Computed values

Nb3TeICl6 [P3m1] by r2SCAN+rVV10 shifted to the HSE06 gap -> long-wavelength limit of the optical refractive index n∞ 2.58, optical dielectric constant 6.65, optical constant n at 589 nm 2.52, optical anisotropy Δn in the long-wavelength limit 0.255, birefringence at 589 nm 0.408, photon energy hν at the 1 per micron onset of direct absorption 1.57 eV
orthorhombic CaYAuS3 [#63] by r2SCAN shifted to the HSE06 gap -> long-wavelength limit of the optical refractive index n∞ 2.60, optical dielectric constant 6.76, optical constant n at 589 nm 2.81, optical anisotropy Δn in the long-wavelength limit 0.005, birefringence at 589 nm 0.015, photon energy hν at the 1 per micron onset of direct absorption 2.60 eV